DFT results

Calculations on a neutral Ag-on-Ti antisite defect (next to 3 Ag, 5 Al, 4 Cu and 4 Ti) in Al2CuAgTi2 (Amm2) (periodic cell with 36 atoms) with HISS yield a near-Fermi-level density of states (DOS, window half-width ≈ 0.4 eV) of 0.310 states/eV per atom, a near-E_F spin polarization of 3.29 %, a total spin magnetic moment of the cell of 17.11 μB and a highest spin magnetic moment among all atomic sites of 1.462 μB.

With r2SCAN, we obtain for Nb substituting for Zr (site 2 of 3) in ordered Zr0.875Ti0.125N (P4/mmm) (1/14 substitution) a near-Fermi-level density of states (DOS, window half-width ≈ 0.4 eV) of 0.338 states/eV per atom.

With r2SCAN, we obtain for vanadium substituting for W (site 2 of 2) in WN (P63mc) (1/16 substitution) a near-Fermi-level density of states (DOS, window half-width ≈ 0.4 eV) of 0.391 states/eV per atom.

Calculations on Cs2TcCl4I2 (I4/mmm) with HSE12 yield a near-Fermi-level density of states (DOS, window half-width ≈ 0.4 eV) of 0.502 states/eV per atom.

Calculations on a neutral Ru vacancy in Zr2RuGa8 (P4/mmm) (44-atom cell) with r2SCAN yield a near-Fermi-level density of states (DOS, window half-width ≈ 0.4 eV) of 0.362 states/eV per atom.

With BEEF-vdW, we obtain for Pt substituting for Ag (next to 3 Ga and 6 Sc) in ScAgGa (P31m) (1 in 9) a near-Fermi-level density of states (DOS, window half-width ≈ 0.4 eV) of 0.554 states/eV per atom.

With PBEsol, we obtain for InAuPd2 (P4/mmm) a near-Fermi-level density of states (DOS, window half-width ≈ 0.4 eV) of 0.224 states/eV per atom.

In experiments on V2O3 (R-3c), the ordered moment is 1.2 μB (for V). With r²SCAN+rVV10, we obtain for corundum-type V2O3 a near-Fermi-level density of states (DOS, window half-width ≈ 0.4 eV) of 0.484 states/eV per atom, a near-E_F spin polarization of 99.10 % and a highest spin magnetic moment among all atomic sites of 1.658 μB.